DFT results

Calculations on the reaction Zr(HCOO)* + F* + HCOOH(g) → Zr(HCOO)2* + HF(g) at a top Zr atom (originally bonded to 6 F) on ZrF4 (β polymorph), (100) surface (cell area 1.54 nm²) with r2SCAN+rVV10 (remark: not checked against measurements) yield a reaction energy of the ligand's uptake of -0.09 eV. Calculations on the reaction In* + F* + Ga(NMe2)3(g) → In(NMe2)* + GaF(NMe2)2(g) at a top In atom (originally bonded to 3 O and 3 F) on bixbyite-structure In2O3(111) fluorinated to 3.4 F per nm² (cell area 1.78 nm²) with RPBE//r2SCAN+rVV10 (remark: not checked against measurements) yield a reaction energy of the ligand's uptake of 0.41 eV. With HSE06-D3(BJ)//r2SCAN+rVV10, we obtain for the reaction Zn(py)* + pyridine(g) → Zn(py)2* (py = pyridine) at a top Zn atom (originally bonded to 4 F and 1 O) on fluorinated wurtzite ZnO(10-10), with 11.9 F per nm² (1.34 nm² cell) (remark: not checked against measurements; a state may be metastable; the surface is metastable, as it has a lower form) a reaction energy of the ligand's uptake of -1.54 eV. Calculations on the reaction HfCl2* + F* + SiCl4(g) → HfCl3* + SiFCl3(g) at a top Hf atom (originally bonded to already come out onto the surface, 6.3 Å from its site, and has 6 F) on HfO2(-111) (monoclinic, fluorinated surface, 18.3 F/nm²) (rebuilt surface, 1.31 nm² simulation cell) with RPBE//r2SCAN+rVV10 (remark: not checked against measurements; the surface has many rebuilt forms, and lower ones may exist; the surface is metastable, as it has a lower form) yield a reaction energy of the ligand's uptake of -0.10 eV. With r2SCAN+rVV10, we obtain for the reaction Ga* + F* + HCl(g) → GaCl* + HF(g) at a top Ga atom (originally bonded to 5 F) on non-crystalline GaF3 (cell area 1.39 nm²) (remark: not checked against measurements; one site of one small amorphous model) a reaction energy of the ligand's uptake of -0.36 eV. With rev-vdW-DF2//r2SCAN+rVV10, we obtain for the reaction Al(acac)* + F* + Hacac(g) → Al(acac)2* + HF(g) at a top Al atom (originally bonded to 4 F and 2 O) on non-crystalline AlOF (rebuilt surface, 1.39 nm² simulation cell) (remark: not checked against measurements; a state may be metastable; one site of one small amorphous model) a reaction energy of the ligand's uptake of 0.54 eV. Calculations on the reaction Al(SCH3)* + F* + CH3SH(g) → Al(SCH3)2* + HF(g) at a top Al atom (originally bonded to 5 F) on α-AlF3(01-12) at its fivefold-coordinated site (cell area 1.92 nm²) with RPBE//r2SCAN+rVV10 (remark: not checked against measurements; a state may be metastable) yield a reaction energy of the ligand's uptake of 1.59 eV. With HSE06-D3(BJ)//r2SCAN+rVV10, we obtain for the reaction Al* + F* + HBr(g) → AlBr* + HF(g) at a top Al atom (originally bonded to 3 O and 3 F) on fluorinated (0001)-oriented alpha-phase Al2O3, fluorine areal density 15.3×10¹⁴ cm⁻² (cell area 1.37 nm²) (remark: not checked against measurements) a reaction energy of the ligand's uptake of 1.17 eV. Calculations on the reaction Hf(NH2)* + F* + NH3(g) → Hf(NH2)2* + HF(g) at a top Hf atom (originally bonded to already come out onto the surface, 6.3 Å from its site, and has 6 F) on HfO2(-111) (monoclinic, fluorinated surface, 18.3 F/nm²) (rebuilt surface, 1.31 nm² simulation cell) with HSE06-D3(BJ)//r2SCAN+rVV10 (remark: not checked against measurements; the surface has many rebuilt forms, and lower ones may exist; the surface is metastable, as it has a lower form) yield a reaction energy of the ligand's uptake of 0.71 eV. Calculations on the reaction Hf* + PMe3(g) → Hf(PMe3)* at a top Hf atom (originally bonded to 6 F) on non-crystalline HfF4 (cell area 1.39 nm²) with rev-vdW-DF2//r2SCAN+rVV10 (remark: not checked against measurements; one site of one small amorphous model) yield a reaction energy of the ligand's uptake of -1.39 eV. Calculations on the reaction Zr* + F* + Hhfac(g) → Zr(hfac)* + HF(g) at the added Zr atom (originally bonded to 6 F) on β-ZrF4(100) + 1 ZrF4 unit (cell area 1.54 nm²) with r2SCAN+rVV10 (remark: not checked against measurements) yield a reaction energy of the ligand's uptake of -0.56 eV. Calculations on the reaction Sc(acac)* + F* + Sn(acac)2(g) → Sc(acac)2* + SnF(acac)(g) at a top Sc atom (originally bonded to 5 F) on 5-coordinated surface site of ScF3 (100) (cell area 1.62 nm²) with rev-vdW-DF2//r2SCAN+rVV10 (remark: not checked against measurements; a state may be metastable; crowded by its periodic images) yield a reaction energy of the ligand's uptake of 0.31 eV. With RPBE//r2SCAN+rVV10, we obtain for the reaction AlCl* + F* + HCl(g) → AlCl2* + HF(g) at a top Al atom (originally bonded to 3 N and 3 F) on AlN(0001), with three F for every four top Al atoms (cell area 1.33 nm²) (remark: not checked against measurements; the polar slab has an unscreened field) a reaction energy of the ligand's uptake of 0.07 eV. With RPBE//r2SCAN+rVV10, we obtain for the reaction GaCl2* + F* + SiCl4(g) → GaCl3* + SiFCl3(g) at a top Ga atom (originally bonded to 3 F and 2 O) on F-terminated β-Ga2O3(010) (11.6 F/nm²) (cell area 1.37 nm²) (remark: not checked against measurements; a state may be metastable; the surface is metastable, as it has a lower form) a reaction energy of the ligand's uptake of -0.67 eV. Calculations on the reaction Zn* + F* + SiCl4(g) → ZnCl* + SiFCl3(g) at the added Zn atom (originally bonded to 5 F) on ZnF2(110) with an extra ZnF2 formula unit (cell area 1.65 nm²) with r2SCAN+rVV10 (remark: not checked against measurements) yield a reaction energy of the ligand's uptake of -0.95 eV. With RPBE//r2SCAN+rVV10, we obtain for the reaction Y(hfac)* + F* + Hhfac(g) → Y(hfac)2* + HF(g) at a top Y atom (originally bonded to 8 F) on YF3(010) (1.66 nm² cell) (remark: not checked against measurements; a state may be metastable) a reaction energy of the ligand's uptake of 1.36 eV. Calculations on the reaction Zr* + CH3OH(g) → Zr(OCH3)* + H* (on O) at a top Zr atom (originally bonded to 6 O) on uncovered monoclinic ZrO2 (-111) (cell area 1.33 nm²) with ωB97M-V//r2SCAN+rVV10 (remark: not checked against measurements) yield a reaction energy of the ligand's uptake of -1.84 eV. With r2SCAN+rVV10, we obtain for the reaction Mg* + CO(g) → Mg(CO)* at a top Mg atom (originally bonded to 5 F) on MgF2(110) (1.58 nm² cell) (remark: not checked against measurements) a reaction energy of the ligand's uptake of -0.57 eV. Calculations on the reaction Mg* + Cl* + CF3COOH(g) → Mg(CF3COO)* + HCl(g) at a top Mg atom (originally bonded to 5 Cl) on (10-14) MgCl2 surface (cell area 1.56 nm²) with HSE06-D3(BJ)//r2SCAN+rVV10 (remark: not checked against measurements) yield a reaction energy of the ligand's uptake of -0.01 eV.